DFT results

We ran transition-state theory on optB88-vdW//r2SCAN+rVV10 (no better than guessing on published processes) on the initial uptake of tetrakis(tert-butoxo)hafnium after the inhibitor trimethoxy(propyl)silane (100 Pa; a layer with a one-molecule gap in each cell wherever it stays) on clean Ru(0001) vs. amorphous HfO2 with 6.7 OH/nm² (precursor partial pressure 10 Pa) (remark: r2SCAN+rVV10 missed its lab check on sticking probabilities; first steps on ideal surfaces, not a film's selectivity; one patch of a glass that a learned potential made; the limits are for a further step that takes 1 s or no time; this approach missed its lab check on selectivity; uptake on Ru(0001) may be too high) and found that its lower limit of log10 of the uptake rate on Ru(0001) over that on HfO2 (150 °C) is -0.1 and its upper limit of log10 of the uptake rate on Ru(0001) over that on HfO2 (150 °C) is 6.7.